Calculated properties

## reaction Mo((CH3)3CN)2(N(CH3)2)2* → Mo(CH3C(CH2)(CH3)N)((CH3)3CN)(N(CH3)2)2* + H* on Si-terminated hexagonal MoSi2(10-11)
rev-vdW-DF2 results
remark: this method missed its lab check; a lower path, on which other bonds change too, may exist
transition-state energy relative to the adsorbed reactant: 1.56 eV
apparent activation barrier, referenced to the gas-phase reactant: -0.79 eV

## elementary step SiClCH₃* + * → SiCH₃* + Cl* on Ir(111)
rev-vdW-DF2 results
remark: this method missed its lab check
transition-state energy relative to the adsorbed reactant: 0.14 eV

## surface reaction Ru(PF₃)₅_ads → Ru(PF₃)₄_ads + PF₃_ads on Ru(0001) with an I precoverage of 2.5 × 10¹⁴ atoms/cm², 1.59 nm² of surface per periodic cell
RPBE//rev-vdW-DF2 results
remark: the layer has a lower arrangement that the search missed; the search may have missed a lower arrangement of the layer; the saddle is mainly another motion than the bond's breaking; a reactant or product has no intact minimum; further bonds break past the saddle; the reactant is unbound in this method, so this means little
transition-state energy relative to the adsorbed reactant: 1.72 eV

## elementary step (CH₃)₂NNH₂* + * → CH₃N(CH₂)NH₂* + H* on Rh(111)
RPBE//rev-vdW-DF2 results
transition-state energy relative to the adsorbed reactant: 0.85 eV
apparent activation barrier, referenced to the gas-phase reactant: 0.49 eV

## splitting of chemisorbed SiH₂I₂ into adsorbed SiHI₂ and a hydrogen adatom on Si-terminated WSi₂(112) with the tetragonal structure
r²SCAN+rVV10//rev-vdW-DF2 results
remark: the same calculation in rev-vdW-DF2 missed its lab check
transition-state energy relative to the adsorbed reactant: 0.25 eV
apparent activation barrier, referenced to the gas-phase reactant: -0.41 eV

## decomposition of surface-bound RuF₂ to RuF* and F* on Ru/Si-terminated CsCl-type RuSi (110)
RPBE//rev-vdW-DF2 results
transition-state energy relative to the adsorbed reactant: 0.21 eV

## C₂H₄* dissociation to 2 CH₂* on Ni(111)
r²SCAN+rVV10//rev-vdW-DF2 results
remark: the same calculation in rev-vdW-DF2 missed its lab check
transition-state energy relative to the adsorbed reactant: 0.95 eV
apparent activation barrier, referenced to the gas-phase reactant: -0.34 eV

## SiH₃F* → SiH₃* + F* on the Si-terminated TaSi₂(101̄2) surface
r²SCAN+rVV10//rev-vdW-DF2 results
remark: the same calculation in rev-vdW-DF2 missed its lab check
transition-state energy relative to the adsorbed reactant: 0.55 eV
apparent activation barrier, referenced to the gas-phase reactant: -0.56 eV

## formation of AlCl* and CH₃CH(CH₃)O* from Al(CH₃CH(CH₃)O)Cl* on the Al-terminated (110) facet of γ-phase TiAl
rev-vdW-DF2 results
remark: this method missed its lab check
transition-state energy relative to the adsorbed reactant: 0.61 eV

## the reaction Al(N(CH3)2)* → Al* + N(CH3)2* on Al/Sc-terminated Al3Sc(111)
RPBE//rev-vdW-DF2 results
transition-state energy relative to the adsorbed reactant: 0.86 eV

## elementary step CH₂CHCH₂O* + * → CH₂CHCH₂* + O* on Co(0001)
RPBE//rev-vdW-DF2 results
transition-state energy relative to the adsorbed reactant: 0.49 eV

## the reaction AlBrCl2* → AlBrCl* + Cl* on Al-terminated Al3Ta(110)
optB88-vdW//rev-vdW-DF2 results
remark: the same calculation in rev-vdW-DF2 missed its lab check
transition-state energy relative to the adsorbed reactant: 0.50 eV
apparent activation barrier, referenced to the gas-phase reactant: -1.85 eV